AuAgBr₅ in C2/m, #12, -1.6% biaxial strain in the (100) plane by r2SCAN+D3(BJ) → lattice parameter a 12.08 Å, lattice parameter b 5.063 Å, unit cell dimension c 7.656 Å, ρ 5.355 g/cm3, average nearest-neighbor distance 2.468 Å, shortest Au–neighbor distance in the first coordination shell 2.438 Å